Relaxed structures from a DFT study of Ni on Zr's site in ZrO2 (P21/c)

They can include metastable forms, forms that only their symmetry keeps from distorting, and reference structures, such as a clean host or a free molecule. Many lattices were held, and may come from another functional. Learned potentials proposed many of the starting structures, and made any amorphous part.

A supercell with the defect (1 Ni, 96 O and 47 Zr atoms, charge -1, net moment 3 μB), relaxed in HSE06:
144
Lattice="-4.2917 -10.4497 -5.2508 4.2917 -10.4497 5.2508 -11.1685 5.2249 5.2802" pbc="T T T"
Zr -3.385 -10.226 -3.724
O -4.949 -9.101 -2.749
O -4.505 -11.79 -2.494
O -4.497 -6.565 -2.499
O -2.608 -14.76 -1.85
O -7.777 -9.534 -1.83
O -2.619 -9.541 -1.832
O -2.607 -4.322 -1.838
Zr -6.081 -10.661 -1.517
Zr -6.068 -5.452 -1.521
Zr -3.82 -13.286 -1.09
Zr -3.813 -8.055 -1.094
Zr -9.014 -8.006 -1.074
O -2.112 -17.378 -0.788
O -7.267 -12.157 -0.78
O -2.118 -12.158 -0.773
O -12.363 -6.889 -0.777
O -7.258 -6.937 -0.778
O -2.103 -6.927 -0.781
O -0.225 -19.629 -0.131
O -5.385 -14.411 -0.121
O -0.227 -14.406 -0.127
O -10.533 -9.197 -0.109
O -5.371 -9.18 -0.118
O -0.224 -9.176 -0.119
O -10.543 -4.007 -0.101
O -5.377 -3.959 -0.119
O -0.207 -3.94 -0.133
O -4.935 -11.721 0.14
O -4.926 -6.496 0.134
O -9.981 -6.591 0.244
O -3.055 -13.971 0.794
O -8.182 -8.76 0.796
O -3.042 -8.738 0.796
O -13.365 -3.507 0.816
O -8.204 -3.532 0.797
O -3.041 -3.519 0.791
Zr -1.34 -18.058 1.1
Zr -6.497 -12.841 1.124
Zr -1.351 -12.849 1.111
Zr -11.625 -7.567 1.102
Zr -6.5 -7.616 1.111
Zr -1.336 -7.609 1.107
Zr -11.635 -2.424 1.115
Zr -6.511 -2.393 1.101
Zr -1.332 -2.39 1.101
Zr 0.921 -15.461 1.524
Zr -9.398 -10.218 1.539
Zr -4.25 -10.229 1.537
Zr 0.901 -10.227 1.531
Zr -9.421 -5.024 1.516
Zr -4.25 -5.003 1.535
Zr 0.92 -4.981 1.51
Zr -4.248 0.23 1.544
Zr -4.286 -15.454 1.563
O -2.541 -11.351 1.85
O -2.541 -0.899 1.84
O -2.557 -16.59 1.853
O -7.699 -11.357 1.861
O -12.855 -6.121 1.884
O -7.676 -6.124 1.858
O -2.543 -6.131 1.853
O -7.694 -0.904 1.855
O -5.816 -14.305 2.503
O -0.65 -14.336 2.503
O -10.954 -9.097 2.521
O -5.809 -9.106 2.514
O -0.657 -9.103 2.509
O -10.97 -3.885 2.534
O -5.808 -3.88 2.511
O -0.653 -3.881 2.499
O -5.81 1.362 2.52
O -5.426 -16.959 2.79
O -10.514 -11.797 2.776
O -5.363 -11.785 2.77
O -0.213 -11.794 2.765
O -10.526 -6.553 2.804
O -5.351 -6.565 2.769
O -0.207 -6.562 2.761
O -10.504 -1.347 2.777
O -5.363 -1.336 2.766
O -8.6 -14.782 3.418
O -3.469 -14.768 3.418
O -8.629 -9.544 3.434
O -3.477 -9.541 3.425
O 1.676 -9.545 3.415
O -8.632 -4.323 3.432
O -3.474 -4.319 3.418
O -8.623 0.902 3.427
Ni -7.021 -15.885 3.61
Zr -12.072 -10.671 3.749
Zr -6.922 -10.676 3.744
Zr -6.929 -5.446 3.741
Zr -1.773 -5.45 3.74
Zr -6.92 -0.224 3.748
Zr -1.786 -10.688 3.75
Zr -12.084 -5.447 3.767
Zr -12.06 -0.214 3.752
Zr -9.801 -13.305 4.169
Zr -4.732 -13.338 4.166
Zr 0.476 -13.288 4.156
Zr -9.836 -8.06 4.173
Zr -4.676 -8.057 4.169
Zr 0.468 -8.061 4.161
Zr -9.825 -2.843 4.171
Zr -4.679 -2.834 4.162
Zr -9.765 2.433 4.167
O -8.122 -12.16 4.485
O -2.987 -12.168 4.476
O 2.181 -12.158 4.467
O -8.126 -6.936 4.487
O -2.98 -6.919 4.497
O -8.121 -1.711 4.487
O -6.24 -9.184 5.141
O -1.09 -9.186 5.142
O -6.247 -3.953 5.141
O -10.943 -11.719 5.403
O -5.795 -11.733 5.397
O -0.643 -11.727 5.39
O -10.953 -6.496 5.42
O -5.794 -6.497 5.399
O -0.642 -6.504 5.403
O -10.94 -1.261 5.408
O -5.788 -1.276 5.397
O -10.943 3.962 5.406
O 1.249 -8.742 6.037
O -3.91 -3.518 6.042
O -9.042 1.73 6.043
O -9.061 -8.74 6.063
O -3.912 -8.742 6.056
O -9.061 -3.515 6.069
Zr -7.355 -7.614 6.378
Zr -2.21 -7.602 6.399
Zr -7.351 -2.39 6.376
Zr -5.11 -10.232 6.792
Zr -5.104 -5.001 6.803
O -8.541 -11.355 7.115
O -3.438 -6.152 7.126
O -8.56 -6.128 7.118
O -8.549 -0.892 7.107
O -6.66 -9.103 7.767
O -6.661 -3.884 7.778
O -6.231 -6.56 8.026
Zr -7.787 -5.447 9.01
